{"formula": "single In adatom on Si(100)-(2×1), with one OH and one H on each dimer, and every OH on the same side of the row", "xc": "transition-state theory on rev-vdW-DF2 with r2SCAN+rVV10's prefactor", "remark": "the same calculation in r2SCAN+rVV10 missed its lab check on barriers", "single-path hopping rate in the second most favorable direction at 25 °C [s⁻¹]": 170, "single-path hopping rate in the second most favorable direction at 100 °C [s⁻¹]": 16000, "single-path hopping rate in the second most favorable direction at 250 °C [s⁻¹]": 2.9e+06, "single-path hopping rate in the second most favorable direction at 400 °C [s⁻¹]": 5.3e+07}
{"formula": "W_1 on Ir(110)", "xc": "transition-state theory on r2SCAN+rVV10 with PBEsol's prefactor", "remark": "this method missed its lab check on barriers; the program warned about an electronic state; the slab's magnetism may be an artefact", "single-path hopping rate in the second most favorable direction at 25 °C [s⁻¹]": 5.9e-23, "single-path hopping rate in the second most favorable direction at 100 °C [s⁻¹]": 4.8e-16, "single-path hopping rate in the second most favorable direction at 250 °C [s⁻¹]": 3.6e-08, "single-path hopping rate in the second most favorable direction at 400 °C [s⁻¹]": 0.00085}